First-principles data

According to optB86b-vdW, an antiparallel bilayer of HfSe2 on GaSe midway between AbbA BaC and AbbA CbA stacking (stacking written from the bottom layer up, anion sites capitalized, lattice mismatch fully accommodated by strain) (remark: not checked against measurements; sensitive to the choice of valence shells) has a ΔE vs. AbbA BaC stacking of 6.10 meV per unit cell and a van der Waals gap (distance between facing atomic planes) of 3.249 Å.
At the r2SCAN+rVV10 level, an antiparallel bilayer of HfS2 on GaS in AbbA AcB stacking (sites lettered from the bottom, anions in capitals, strained to a common lattice) (remark: not checked against measurements) shows a ΔE vs. AbbA BaC stacking of 58.58 meV per unit cell, a van der Waals gap (distance between facing atomic planes) of 3.691 Å and a Δφ (electrostatic potential in vacuum, above minus below) of -92.7 mV.